At the PET-OMat-S (machine-learned potential) level, Sn4GaZnCo6 [#191] (constrained to the Co6ZnGaGe4 lattice) (remark: without LO-TO splitting) shows a top optical phonon of 427 cm-1.